Computed values

full-Heusler Ru2HfSn; r²SCAN; √⟨u²⟩ per Cartesian component for Ru at 298 K: 0.054 Å; √⟨u²⟩ per Cartesian component for Hf at 298 K: 0.054 Å; √⟨u²⟩ per Cartesian component for Sn at 298 K: 0.057 Å
Ca3Mo2O7 (Cc, No. 9); r²SCAN+U; √⟨u²⟩ per Cartesian component for Ca at 298 K: 0.082 Å; √⟨u²⟩ per Cartesian component for Mo at 298 K: 0.057 Å; √⟨u²⟩ per Cartesian component for O at 298 K: 0.084 Å